[r2SCAN meta-GGA] Ru substituting for Ni at the Σ11 (113)[1-10] symmetric tilt grain boundary in fluorite NiSi2, substituting on the most compressed Ni site, one solute atom per 0.72 nm² (remark: not checked against measurements): segregation energy from a substitutional site in bulk NiSi2 (negative if bound) = 0.43 eV
[r2SCAN meta-GGA] As substituting for Si at the coincidence NiSi2–TiN interface (Si-terminated NiSi2(111), N-terminated TiN(111)), areal solute density 1/0.88 nm⁻², commensurate 7:12 surface cells, θ = 10.9°, ε(TiN) = -2.8%, -2.8% (remark: not checked against measurements; an idealized interface, with no sites tried inside the TiN): segregation energy from a substitutional site in bulk NiSi2 (negative if bound) (most stable site) = -0.55 eV